First-principles data

monoclinic zirconium dioxide (P2₁/c), C–C defect pair (C_O–C_O), charge -1, spin 1/2, on the O site with 4 Zr at a mean 2.21 Å and the O site with 3 Zr at a mean 2.09 Å, about C1 symmetry, nucleus: Zr with 6 O at 2.11 to 2.21 Å and 1 C at 2.41 Å, 2.95 Å from the atom with the most spin by PBEsol on HSE06 geometries (remark: hardly checked against measurements for such a metal; this charge is never the stable one; the orbital term is left out, and may be large; the isotropic part lacks core polarization) -> ⁹¹Zr dipolar hyperfine term T (A∥ = a_iso + 2T) -5.94 MHz
HfZrO4 (Pc), W on Hf's site next to Y on Hf's site, polar orthorhombic phase, Hf and Zr in alternate (001) planes, charge -1, spin 1, about C1 symmetry, nucleus: Zr with 7 O at 2.04 to 2.31 Å, 3.43 Å from the atom with the most spin by hybrid DFT (HSE06) (remark: hardly checked against measurements for such a metal; the isotropic part lacks core polarization) -> ⁹¹Zr dipolar hyperfine term T (A∥ = a_iso + 2T) -0.45 MHz
bixbyite indium(III) oxide (Ia3̄), Zr–Mg defect pair (Zr_In–Mg_In), charge +1, spin 1/2, on the In site with 6 O at a mean 2.18 Å and the In site with 6 O at a mean 2.19 Å, about C1 symmetry, nucleus: Zr with 6 O at 2.05 to 2.20 Å, part of the defect, 4.98 Å from the atom with the most spin by hybrid DFT (HSE06) (remark: the isotropic part lacks core polarization) -> ⁹¹Zr dipolar hyperfine term T (A∥ = a_iso + 2T) -0.10 MHz
monoclinic hafnia (P2₁/c), Zr–Nb defect pair (Zr_Hf–Nb_Hf), charge 0, spin 1/2, about C1 symmetry, nucleus: Zr with 7 O at 2.04 to 2.27 Å, part of the defect, 3.92 Å from the atom with the most spin by DD-PBE0 on HSE06 geometries (remark: hardly checked against measurements for such a metal; the isotropic part lacks core polarization) -> ⁹¹Zr dipolar hyperfine term T (A∥ = a_iso + 2T) -0.55 MHz
monoclinic gallium(III) oxide, O–Zr defect pair (Oᵢ–Zr_Ga), charge 0, spin 1/2, on the Ga site with 6 O at a mean 2.00 Å, about C1 symmetry, nucleus: Zr with 7 O at 2.05 to 2.24 Å, part of the defect, 2.08 Å from the atom with the most spin by hybrid DFT (HSE06) (remark: this charge is never the stable one; the isotropic part lacks core polarization) -> ⁹¹Zr dipolar hyperfine term T (A∥ = a_iso + 2T) -0.71 MHz
zircon (ZrSiO₄), substitutional N impurity at the O site, charge +2, spin 1/2, about C1 symmetry, nucleus: Zr with 7 O at 2.02 to 2.45 Å and 1 N at 2.21 Å, 2.21 Å from the atom with the most spin by DD-PBE0 on HSE06 geometries (remark: a lower, rearranged state exists; the isotropic part lacks core polarization) -> ⁹¹Zr dipolar hyperfine term T (A∥ = a_iso + 2T) -0.71 MHz
α-quartz SiO2 (P3221), C on O's site next to Zr on Si's site, charge +1, spin 1/2, about C1 symmetry, nucleus: Zr with 5 O at 1.89 to 2.58 Å and 1 C at 2.13 Å, part of the defect, 2.13 Å from the atom with the most spin by PBEsol on HSE06 geometries (remark: a lower, rearranged state exists; the isotropic part lacks core polarization) -> ⁹¹Zr dipolar hyperfine term T (A∥ = a_iso + 2T) -5.55 MHz
corundum (aluminum oxide), Zr–Zn defect pair (Zr_Al–Zn_Al), charge -1, spin 1/2, about C1 symmetry, nucleus: Zr with 6 O at 1.96 to 2.23 Å, part of the defect and with the most spin by DD-PBE0 on HSE06 geometries (remark: hardly checked against measurements for such a metal; the orbital term is left out, and may be large; the isotropic part lacks core polarization) -> ⁹¹Zr dipolar hyperfine term T (A∥ = a_iso + 2T) 26.8 MHz
cubic yttria (Ia3̄), Zr–Al defect pair (Zr_Y–Al_Y), charge 0, spin 1/2, on the Y site with 6 O at a mean 2.28 Å and the Y site with 6 O at a mean 2.28 Å, about C1 symmetry, nucleus: Zr with 6 O at 2.01 to 2.23 Å, part of the defect, 6.01 Å from the atom with the most spin by hybrid DFT (HSE06) (remark: hardly checked against measurements for such a metal; the isotropic part lacks core polarization) -> ⁹¹Zr dipolar hyperfine term T (A∥ = a_iso + 2T) -0.03 MHz